Compound	Case	Theory	Remark	Result
low-k organosilicate glass (SiCOH) with a 1:1 CH3:Si ratio (Si22C22O33H66 supercell)	reaction Si-O + HCl → Si-Cl + H-O of one molecule with one Si-O bond, at one 1.65 Å bond picked for a low product, with the attacked Si bonded to 3 O and 1 C, and the leaving O to 2 Si at an angle of 128° to the bond, in the product	r²SCAN+rVV10	the glass is a bond-switching model	distance from the attacked Si to the leaving O 3.81 Å; distance from the attacked Si to the molecule's Cl 2.08 Å; distance from the molecule's Cl to the transferred H 2.46 Å; distance from the leaving O to the transferred H 0.97 Å
amorphous-phase Zn2SiO4	reaction Si-O + H2O → Si-OH + H-O of one molecule with one Si-O bond, at one 1.66 Å bond picked as typical, with the attacked Si bonded to 4 O, and the leaving O to 2 Si and 1 Zn at angles of 120° and 121° to the bond, with the molecule beside it, before it reacts	r²SCAN+rVV10	a learned potential made the glass; other bonds change too	distance from the attacked Si to the leaving O 1.65 Å; distance from the attacked Si to the molecule's O 3.73 Å; distance from the molecule's O to the transferred H 0.98 Å; distance from the leaving O to the transferred H 2.82 Å